First-principles data

1. As4 In7 P2 Sb1 in R3m, neutral antisite antimony on the arsenic sublattice (site 3 of 4), relative to the pure elements, supercell of 42 atoms: DFT (r2SCAN) formation enthalpy 0.5 eV